the aqueous cleavage of the Si-Si bond of Si(SiH3)3-SiH3 (a cluster model of silicon) by HF with H3O⁺ (3 further explicit waters, etchant at 1 mol/L, its parts already together, an alternative to the lowest path found, dissociative path) was studied in ωB97M-V/C-PCM//B3LYP-D4 (remark: this method missed its lab check), where its Gibbs energy of activation at 25 °C taken as the largest increase from the reactants or any preceding minimum equals 195.7 kJ mol⁻¹.
Within PBE0-D3(BJ)/SMD//B3LYP-D4, the aqueous cleavage of the Si-Ge bond of Si(GeH3)(OH)2-GeH3 (a cluster model of SiGe) by water (1 further explicit water, in pure water, direct path with no adduct) (remark: this method missed its lab check; ωB97M-V's barriers for Ge and SiGe are far above those from measured etch rates) is found to have a Gibbs energy of activation at 25 °C taken as the largest increase from the reactants or any preceding minimum of 89.1 kJ mol⁻¹ and a log₁₀(k$_{TST}$/s⁻¹) per bond (pure H₂O, 25 °C) of -2.8.
the aqueous cleavage of the Si-O bond of Si(OH)-O at a corner of the cube Si8O12, whose other corners bear H (a cluster model of SiO2) by acid hydrolysis with H3O⁺ (3 extra explicit H2O, [etchant] = 1 M, associative pathway) was studied in PBE0-D3(BJ)/SMD//B3LYP-D4 (remark: this method missed its lab check; probably too high, as the hydronium must stay beside the bond), where its Gibbs energy of activation at 25 °C taken as the largest increase from the reactants or any preceding minimum equals 100.8 kJ mol⁻¹ and its log10 of the per-bond transition state theory rate in s⁻¹ at 25 °C in 1 M etchant equals -4.9.
the oxidation of the Si-Si bond of SiF-Si by H$_{2}$O$_{2}$ with NH$_{3}$ in water, at a corner of a ten-atom silicon cage capped with H as on a (111) face (cluster model) (3 extra explicit H2O, preassociated etchant at 1 mol/L, multistep oxidation) was studied in ωB97M-V/SMD//B3LYP-D4 (remark: this method missed its lab check), where its Gibbs energy of activation at 25 °C taken as the largest increase from the reactants or any preceding minimum equals 40.9 kJ mol⁻¹ and its per-bond log10 TST rate (rate in s⁻¹) for 1 M preassociated etchant at T = 25 °C equals 5.6.
Within PBE0-D3(BJ)/SMD//B3LYP-D4, Si–N bond cleavage in Si(CH$_{3}$)$_{2}$(NH$_{2}$)-NHSiH$_{3}$ (a cluster model of SiCN) by aqueous F⁻ in the presence of NH$_{4}$⁺ (reactants plus 3 explicit H2O, preformed etchant complex conc. 1 M, associative mechanism, alt. to lowest path found) (remark: this method missed its lab check; ωB97M-V's Si-N barriers are far below those from measured etch rates) is found to have a Gibbs energy of activation at 25 °C taken as the largest increase from the reactants or any preceding minimum of 78.0 kJ mol⁻¹.
Within ωB97M-V/C-PCM//B3LYP-D4, the aqueous cleavage of the Si-Si bond of Si(OH)3-SiH2CH3 (a cluster model of carbon-doped silicon) by water (3 further explicit waters, in pure water, associative path) (remark: this method missed its lab check) is found to have a Gibbs energy of activation at 25 °C taken as the largest increase from the reactants or any preceding minimum of 130.2 kJ mol⁻¹ and a log₁₀(k$_{TST}$/s⁻¹) per bond (pure H₂O, 25 °C) of -10.0.
Within LC-ωPBE-D3(BJ)/SMD//B3LYP-D4, the aqueous-phase hydrolysis of the Si-O linkage by H$_{3}$O⁺ in the Si(OH)$_{2}$F-OSi(OH)$_{3}$ cluster representing SiO$_{2}$ (6 extra explicit H2O, [etchant] = 1 M, associative pathway) (remark: this method missed its lab check; probably too high, as the hydronium must stay beside the bond) is found to have a Gibbs energy of activation at 25 °C taken as the largest increase from the reactants or any preceding minimum of 63.2 kJ mol⁻¹ and a log10 of the per-bond transition state theory rate in s⁻¹ at 25 °C in 1 M etchant of 1.7.
Within r2SCAN-D4/SMD//B3LYP-D4, the aqueous cleavage of the Si-O bond of Si(C(CH3)3)(OH)2-OSiH3 (a cluster model of a low-k film or a silane's monolayer) by H3PO4 (3 further explicit waters, etchant at 1 mol/L, associative path) (remark: this method missed its lab check) is found to have a Gibbs energy of activation at 25 °C taken as the largest increase from the reactants or any preceding minimum of 95.1 kJ mol⁻¹ and a log10 of the per-bond transition state theory rate in s⁻¹ at 25 °C in 1 M etchant of -3.9.
Within PBE0-D3(BJ)/SMD//B3LYP-D4, the wet chemical oxidation of the Si-Ge bond in SiGe (cluster model Si(GeH$_{3}$)(OH)$_{2}$-GeH$_{3}$) by aqueous H$_{2}$SO$_{5}$ (3 extra explicit H2O, preassociated etchant at 1 mol/L, multistep oxidation) (remark: this method missed its lab check; ωB97M-V's barriers for Ge and SiGe are far above those from measured etch rates) is found to have a Gibbs energy of activation at 25 °C taken as the largest increase from the reactants or any preceding minimum of 68.2 kJ mol⁻¹ and a per-bond log10 TST rate (rate in s⁻¹) for 1 M preassociated etchant at T = 25 °C of 0.8.
the aqueous cleavage of the Si-N bond of Si(NH2)3-N(SiH3)2 (a cluster model of silicon nitride) by HF with H3PO4 (3 further explicit waters, etchant at 1 mol/L, its parts already together, associative path) was studied in r2SCAN-D4/SMD//B3LYP-D4 (remark: this method missed its lab check; probably overstates the barrier, as another protonated group would leave first; rough, as its top isn't a saddle; ωB97M-V's Si-N barriers are far below those from measured etch rates), where its Gibbs energy of activation at 25 °C taken as the largest increase from the reactants or any preceding minimum equals 113.5 kJ mol⁻¹ and its per-bond log10 TST rate (rate in s⁻¹) for 1 M preassociated etchant at T = 25 °C equals -7.1.
the aqueous oxidation of the Si-As bond of SiH2(OH)-AsH2 (a cluster model of arsenic-doped silicon) by H2O2 with HCl (3 extra explicit H2O, preassociated etchant at 1 mol/L, multistep oxidation) was studied in LC-ωPBE-D3(BJ)/SMD//B3LYP-D4 (remark: this method missed its lab check), where its Gibbs energy of activation at 25 °C taken as the largest increase from the reactants or any preceding minimum equals 101.9 kJ mol⁻¹ and its per-bond log10 TST rate (rate in s⁻¹) for 1 M preassociated etchant at T = 25 °C equals -5.1.
Within LC-ωPBE-D3(BJ)/SMD//B3LYP-D4, H$_{2}$PO$_{4}$⁻-mediated Si–N bond breaking in the Si(NH$_{2}$)$_{2}$(OH)-NH$_{2}$ cluster model of silicon nitride in water (extra explicit waters: 3, etchant: 1 M, mechanism: associative, path: alternative to the lowest found) (remark: this method missed its lab check; ωB97M-V's Si-N barriers are far below those from measured etch rates) is found to have a Gibbs energy of activation at 25 °C taken as the largest increase from the reactants or any preceding minimum of 34.5 kJ mol⁻¹.
Within ωB97M-V/C-PCM//B3LYP-D4, the breaking of the silicon-silicon bond in SiH$_{2}$(SiH$_{3}$)-SiH$_{3}$ (a molecular model of silicon) by the HF$_{2}$⁻ ion in water (6 extra explicit H2O, [etchant] = 1 M, associative pathway) (remark: this method missed its lab check; rough, as its top isn't a saddle) is found to have a Gibbs energy of activation at 25 °C taken as the largest increase from the reactants or any preceding minimum of 112.4 kJ mol⁻¹ and a log10 of the per-bond transition state theory rate in s⁻¹ at 25 °C in 1 M etchant of -6.9.
the aqueous cleavage of the Ti-N bond of Ti(OH)3-NHTi(OH)3 (a cluster model of the oxidised surface of a nitride of Ti) by H2SO4 (3 further explicit waters, etchant at 1 mol/L, its parts already together, a path on which the metal first binds the new group) was studied in ωB97M-V/C-PCM//B3LYP-D4 (remark: this method missed its lab check; the metal has fewer neighbors than in many solids, so may react far more easily than its film; the metal may hold too few waters; ωB97M-V's barriers on metals are below measured ones; forms with a further bridge, which can be much lower, were left out), where its Gibbs energy of activation at 25 °C taken as the largest increase from the reactants or any preceding minimum equals 28.9 kJ mol⁻¹ and its per-bond log10 TST rate (rate in s⁻¹) for 1 M preassociated etchant at T = 25 °C equals 7.7.
Si–Ge bond cleavage in Si(GeH$_{3}$)$_{2}$(OH)-GeH$_{3}$ (a cluster model of SiGe) by aqueous F⁻ in the presence of NH$_{4}$⁺ (3 additional explicit water molecules, 1 M preassociated etchant, associative pathway) was studied in ωB97M-V/C-PCM//B3LYP-D4 (remark: this method missed its lab check; ωB97M-V's barriers for Ge and SiGe are far above those from measured etch rates), where its Gibbs energy of activation at 25 °C taken as the largest increase from the reactants or any preceding minimum equals 46.3 kJ mol⁻¹ and its per-bond log10 TST rate (rate in s⁻¹) for 1 M preassociated etchant at T = 25 °C equals 4.7.
Within PBE0-D3(BJ)/SMD//B3LYP-D4, the cleavage of the Si–H bond in the silicon cluster model SiH(SiH$_{3}$)F–H by HF in aqueous solution (3 extra explicit H2O, [etchant] = 1 M, associative pathway) (remark: this method missed its lab check) is found to have a Gibbs energy of activation at 25 °C taken as the largest increase from the reactants or any preceding minimum of 51.4 kJ mol⁻¹ and a log10 of the per-bond transition state theory rate in s⁻¹ at 25 °C in 1 M etchant of 3.8.